Formula & Symmetry & Case & Method & DOS within ~0.4 eV of E$_F$ [states/eV per atom] \\
\hline
Al$_5$Mo & P6$_3$22 & indium at the aluminum position (InAl) (site 2 of 3), 1 of 30 replaced & hybrid DFT (HSE06) & 0.152 \\